[ωB97M-V//r2SCAN+rVV10] amorphous HfO2 with 6.7 OH per nm², reaction [C4H10O3P]H* + Ru(EtCp)2 → [C4H10O3P]Ru(EtCp)* + EtCpH (Ru(EtCp)2 = bis(ethylcyclopentadienyl)ruthenium) at a full inhibitor layer of butylphosphonic acid (bound by BuPO3H2 + OH* → PC4H10O3* + H2O; 3.3 per nm²), 1.19 nm² cell (remark: not checked against measurements; from a constrained structure, not a true saddle; one patch of a glass that a learned potential made): apparent activation energy relative to the separated reactants = 2.13 eV, transition-state energy relative to the adsorbed state = 3.06 eV